At the AM05 level, CTiO4 (space group F-43m) (remark: doubtful) shows a hole mass (harmonic mean over directions) of 1.550 m_e.